First-principles data

An isolated sheet of NiO2 (nickel(IV) oxide) (+1.5% in-plane biaxial strain) was studied in PBEsol, where its average nearest-neighbor distance equals 1.872 Å, its distance between the outermost atomic planes equals 1.833 Å, its shortest bond length from Ni to its first coordination sphere equals 1.872 Å and its longest Ni bond length in the first coordination shell equals 1.872 Å.

Within r2SCAN, Sr3Zr2O7 (strontium zirconium oxide) [I4/mmm] (in the unit cell of Sr3Ru2O7) is found to have an average nearest-neighbor distance of 2.113 Å and a ⟨dNN⟩ (Zr site, 6-fold coordination) of 1.999 Å.

Within PBE, Mn3Ir2Al3 [P-6m2] (+2% uniaxial strain along [0001], other dimensions held) is found to have an average nearest-neighbor distance of 2.534 Å, a shortest bond length from Al to its first coordination sphere of 2.454 Å and a longest Al bond length in the first coordination shell of 2.817 Å.

PtPd2 [I4/mmm] (on the lattice of PtNi2) was studied in PBE, where its average nearest-neighbor distance equals 2.575 Å and its ⟨dNN⟩ (Pd site, 12-fold coordination) equals 2.614 Å.